Computed values

r²SCAN gives a Ga atom (bonded to 4 O; 2.94 Å from the defect) at interstitial H (charge -1; as H on metal; nearest metals Ga at 1.6 Å, Ga at 2.0 Å, Ga at 2.7 Å, Ga at 2.9 Å and Ga at 2.9 Å) in amorphous Ga2O3 (remark: not checked against measurements; a learned potential made the glass; usually not the lowest form at this charge; without the cell's charged background, about 0.2 eV higher per unit of positive charge; with the core hole its sign may differ) an initial-state Ga 1s core-level binding energy shift relative to the Ga average in the defect-free film of -0.37 eV and an initial-state gallium 1s core-electron binding energy minus that of the same atom without the defect of -0.23 eV.
DD-PBE0 on HSE06 geometries predicts that the complex formed by Mg incorporated on the Al sublattice and Y incorporated on the Al sublattice in wurtzite aluminium nitride (charge 0, spin 1/2, about Cs symmetry, nucleus: Al with 4 N at 1.85 to 1.88 Å, 1.87 Å from the atom with the most spin, mean of 2 alike) (remark: the isotropic part lacks core polarization) has an isotropic component of the aluminum-27 hyperfine interaction of -26.1 MHz and a b(²⁷Al) = (A∥ − A_iso)/2 of 0.78 MHz.
r2SCAN + T-matrix and Boltzmann transport gives substitutional Be in cubic diamond (carbon) (charge state +1, 3 unpaired electrons, free-carrier scattering neglected, defect concentration 1 × 10²⁰ cm⁻³) (remark: this method missed its lab check on dopants that give free carriers; leaves out scattering by the defect's spin or reorientation) a κL (300 K, defect mass perturbation only) of 2170 W m-1 K-1 and a lattice thermal conductivity at 300 K with defect scattering from force-constant changes only of 845 W m-1 K-1.
r2SCAN+rVV10 gives the reaction B-O + H2S → B-SH + H-O of one molecule with one B-O bond in borophosphosilicate glass (Si28B6P4O75, B:P:Si = 3:2:14) (at one 1.36 Å bond picked for a low product, with the attacked B bonded to 3 O, and the leaving O to 1 B and 1 Si at an angle of 149° to the bond, in the product) (remark: the glass is a bond-switching model; other bonds change too) a net Bader charge of the boron atom under attack of 2.21 e, a Bader effective charge of the departing O atom of -1.48 e, a Bader charge of the molecule-derived S of -0.54 e and a QTAIM charge of the transferred H atom of 0.66 e.
r2SCAN+rVV10 gives the reaction Mg-O + NH3 → Mg-NH2 + H-O of one molecule with one Mg-O bond in a-CaMgSi2O6 (at one 1.97 Å bond picked for a low product, with the attacked Mg bonded to 4 O, and the leaving O to 1 Si and 2 Mg at angles of 112° and 125° to the bond, with the molecule beside it, before it reacts) (remark: a learned potential made the glass; other bonds change too) a Mg···O separation of the attacked centre and the leaving atom of 1.96 angstrom, a Mg···N separation of the attacked centre and the guest molecule's N of 3.18 angstrom, a distance between the attacking molecule's nitrogen and the transferring hydrogen of 1.02 angstrom and a distance between the leaving-group oxygen and the transferring hydrogen of 3.19 angstrom.
HSE predicts that Pb on Zn's site in wurtzite ZnO in P63mc (charge +1, spin 1/2, about C3v symmetry, nucleus: Zn with 4 O at 1.97 to 1.98 Å, 5.24 Å from the atom with the most spin) (remark: the isotropic part lacks core polarization) has a ⁶⁷Zn principal hyperfine coupling constant (smallest in magnitude) of -0.68 MHz, an intermediate-magnitude principal value of the ⁶⁷Zn hyperfine tensor of -0.89 MHz and a zinc-67 hyperfine interaction along the principal axis of strongest coupling of -0.89 MHz.
rev-vdW-DF2 on r2SCAN+rVV10 geometries gives the reaction Si-O + NH3 → Si-NH2 + H-O of one molecule with one Si-O bond in a-La2Si2O7 (single site picked for low TS energy, d(Si–O) = 1.63 Å, attacked Si coordination 4 O, leaving O coordination 1 Si + 2 La, angles to the bond at that O = 100°, 130°) (remark: the same calculation in r2SCAN+rVV10 missed its lab check on reaction energies; a learned potential made the glass; other bonds change too; the search is unsure in glasses with a metal; includes a lasting rearrangement of the glass) an E(product) − E(empty glass) − E(free molecule) of -0.17 eV.
TASK gives interstitial H near the interface of HfO2 on Ge(001) (0.4 Å into the Ge from interface 2, the lower (001) face of Ge against HfO2, bonded to 1 O at charge +1, bonded to 1 O at charge -1) (remark: one site in one model; one charge is only metastable; its rebonding leaves an atom further out short of a bond; its depth differs with its charge; the same calculation in HSE06 missed its lab check) an Et − Ev (+1/0), Ge of 2.56 eV.
HSE gives a Ta interstitial defect in ordered GeSe0.25S0.75 in P-1, no. 2 (ordered phase of the alloy) (remark: this charge state isn't settled) a r_min(Ta–S), charge state q = +5 of 2.36 angstrom, a r_min(Ta–S), charge state q = +4 of 2.38 angstrom, a r_min(Ta–S), charge state q = +3 of 2.47 angstrom, a r_min(Ta–S), charge state q = 0 of 2.46 angstrom, a r_min(Ta–S), charge state q = -1 of 2.49 angstrom and a r_min(Ta–S), charge state q = -2 of 2.51 angstrom.
r²SCAN gives Mg on Hf's site next to Y on Hf's site in monoclinic HfO2 in P21/c (in its lowest form at each charge) (remark: not checked against measurements) a minimum principal component of the elastic dipole tensor, charge state -1, Fermi level at the valence band maximum (positive for expansion) of 1.0 eV, an intermediate principal value of the force dipole tensor (elastic dipole, positive for dilation of the crystal) in the -1 charge state, EF at the valence band top of 7.6 eV and a largest principal elastic dipole component, q = -1, Fermi level referenced to and set at the VBM (positive sign for lattice dilation) of 18.5 eV.
ωB97M-V/SMD//B3LYP-D4 with 12 explicit outer waters predicts that aqueous [Mo(HPO4)(H2O)5]⁺ (octahedral, quartet, ligand bound by 1 phosphoryl O, protonated at phosphoryl O; ligand, in any protonation state: phosphate) has a net IAO charge on the outer-sphere waters of 0.45 e.
r2SCAN+rVV10 gives one triplet O2 molecule in a-ZrO2 (at one cell's bottleneck, in a ring of 4 Zr and 4 O atoms, centred 1.69 Å from the nearest atom of the undisturbed glass, closest contact O to O 2.18 Å, at the transition state) (remark: a learned potential made the glass; bonds of the glass change; the search can miss sites where the gas takes an electron or reacts; for the intact gas, which may also react with the glass; the gas is partly an ion, which semilocal DFT favours; some of the gas's spin passes to the glass; a lower path may be missing) a guest harm. vib. freq. (highest, glass fixed) of 1030 1/cm, a harmonic vibrational frequency of the guest's 2nd highest mode with the glass atoms frozen of 490 1/cm, a 3rd highest guest harmonic frequency in the frozen-host approximation of 410 1/cm, a 4th highest harmonic frequency of the guest (host atoms fixed) of 370 1/cm and a 5th highest harmonic frequency of the guest (host atoms fixed) of 230 1/cm.